DFT results

We ran PBEsol ΔSCF on r2SCAN+rVV10 geometries on a surface Ru atom (bonded to H and 9 Ru; 1.2 Å below the adsorbate-free surface's top heavy atom) beside intact adsorbed butanal on Ru(0001), with a quarter layer of O in hcp hollows (2×2) (coverage 0.99 per nm²) (remark: its lab check passed, but had no case like this) and found that its Ru 3d5/2 core-electron binding energy (CEBE) from EF on a scale anchored to one measured line is 279.63 eV and its ΔEB(Ru 3d5/2) relative to the substrate line is -0.37 eV.
When a Ru atom (bonded to 6 C, and to 2 Al and 2 Ru of the surface) of intact adsorbed (2,4-dimethylpentadienyl)(ethylcyclopentadienyl)ruthenium on bare RuAl(110) (coverage 1.00 per nm²) is calculated with PBEsol ΔSCF on r2SCAN+rVV10 geometries (remark: its lab check passed, but had no case like this; partly dissociated, with a bond stretched by over 18%; its calibration, in a metal, may not carry over; less sure for a transition metal in a compound), the Ru 3d5/2 core-electron binding energy (CEBE) from EF on a scale anchored to one measured line is 279.53 eV.